Crystal	Symmetry	Case	Theory	Remark	Result	experiment
Pd2Ti(0 0 1)	I4/mmm, no. 139	8.6 Å slab	HISS	doubtful: it includes the strain energy of another functional's geometry	γ_surf 1.8 J/m²	-
Pt	I4/mmm	(110) surface, 21.3 Å film	OFR2	-	DOS near E_F (about ±0.2 eV) 1.204 states/eV per atom	-
ZnAu5Pd2	Pbam, no. 55	lithium atom occupying a gold lattice site (LiAu) (site 2 of 3), 5% Li-doped	HSE06	-	DOS near E_F (about ±0.4 eV) 0.213 states/eV per atom	-
InCuPdTi(1 1 0)	F-43m, no. 216	4.4 Å slab	HSE06	-	computed electronic band gap 0.0 eV	-
Sn2InPdBa(1 0 0)	I4mm, no. 107	7.3 Å slab	PBEsol	doubtful	DOS near E_F (about ±0.2 eV) 0.520 states/eV per atom	-
Zn2CaSrCl8	I-4, no. 82	-	HSE06	doubtful: it includes the strain energy of another functional's geometry	ΔH_mix relative to SrZnCl4 (I41/a) and CaZnCl4 (I41/a) 2.636 meV atom⁻¹	-
Pb7S4Se3	Cm, no. 8	neutral lead vacancy (VPb) (site 6 of 7), 42-atom supercell, elemental reference states	r2SCAN+rVV10	doubtful: it includes the strain energy of another functional's geometry	defect formation enthalpy ΔH_f 2.6 eV	-
BaSrPdGa	R3m	-	MACE-MPA-0 (machine-learned potential)	-	stiffness matrix element C44 4.90 GPa; Poisson's ratio ν_H in the Hill approximation 0.302; aggregate compressional wave velocity V_P 2.376 km/s; v_t (polycrystal) 1.266 km/s; Debye temperature (elastic) 126.8 K	-
ZnO	P3m1, no. 156	neutral oxygen vacancy (VO) (site 2 of 5), O-rich limit, 30-atom supercell	r2SCAN	-	defect formation enthalpy ΔH_f 4.1 eV	-
TiTa3V8	P3m1	neutral Ta vacancy (next to 1 Ta, 3 Ti and 12 V), 36-atom cell	r2SCAN	-	average outward breathing displacement of the defect's nearest neighbours 0.056 Å; displacement d_max of the most displaced host atom 0.094 Å	-
orthorhombic PtSi(0 0 1)	Pnma, no. 62	5.9 Å slab	r2SCAN	-	⟨d_NN⟩ 2.399 Å; slab thickness between the outermost nuclei 4.878 Å; minimum distance between any two atoms 2.376 Å	-
Na2Sb2SeS3	Pm, no. 6	-	LAK	-	threshold energy for strong absorption (10 per micrometer) 2.375 eV; R(589 nm) 32.04 %; refractive index at 589 nm 3.600; 589 nm extinction coefficient 0.172; refractive index at 193 nm 1.323; 193 nm extinction coefficient 1.970	-
Bi2OS2	Cmc2_1, no. 36	lead atom occupying a bismuth lattice site (PbBi) (3-fold site), on 1 of 12 sublattice sites	PBEsol	-	substitution energy 0.8 eV	-
Tl2Y2SSe3	P3m1, no. 156	-	PBEsol	-	computed largest eigenvalue gap in the neighborhood of the Fermi level 1.076 eV; computed HOMO-LUMO gap 1.076 eV	-
α-GeTe	R3m, no. 160	iron atom occupying a germanium lattice site (FeGe), 6.25% Fe-doped	HSE06	-	computed largest eigenvalue gap in the neighborhood of the Fermi level 0.832 eV; computed HOMO-LUMO gap 0.832 eV; M_tot per cell 4 Bohr magnetons; maximum local spin moment 3.634 Bohr magnetons	undoped GeTe (R3m): optical gap = 0.8 eV (crystalline, approximate absorption edge, probably Burstein-shifted above the true gap)
NbScSi(1 0 0)	P4/nmm, no. 129	9.6 Å slab	HSE06	-	workfunction 3.8 eV	-